Computed values

Cs3NbO4 (I-42m, #121) was studied in PBEsol, where its directionally averaged hole effective mass (harmonic mean) equals 2.388 mₑ, its G_Hill equals 7.14 GPa, its E_Hill equals 19.78 GPa, its elastic stiffness constant C11 equals 38.60 GPa and its elastic stiffness constant C12 equals 22.92 GPa.

Within r2SCAN, NaSbV4O12 (P-1) (+3% biaxial strain in the (001) plane) (remark: doubtful) is found to have a directionally averaged hole effective mass (harmonic mean) of 5.441 mₑ.

Within WC, CsKTeSe (P3m1) (+2.4% uniaxial strain along [11-20]) is found to have a directionally averaged hole effective mass (harmonic mean) of 1.801 mₑ.

Pb3ZrTi2O9 (Pm) (+1.6% uniaxial strain along [001]) was studied in r2SCAN (remark: doubtful), where its directionally averaged hole effective mass (harmonic mean) equals 0.577 mₑ.

Within BLYP, BaAgPO4 (I-4, #82) (remark: doubtful) is found to have a directionally averaged hole effective mass (harmonic mean) of 7.026 mₑ.

C12H6S6 (C2/c, #15) (in the C12H6Se6 lattice) was studied in rVV10 (remark: doubtful), where its directionally averaged hole effective mass (harmonic mean) equals 3.701 mₑ.

Within PBEsol, Mg8SeTe7 (Fmm2) (+1.5% biaxial strain in the (100) plane, other dimensions held) is found to have a directionally averaged hole effective mass (harmonic mean) of 0.724 mₑ, an E(ε) − E(0) of 3.694 meV/atom and an average of the two in-plane principal stresses (tension taken as positive) of 1.210 GPa.

Within r2SCAN, CsNa3S2 (P-4m2) is found to have a directionally averaged hole effective mass (harmonic mean) of 1.651 mₑ.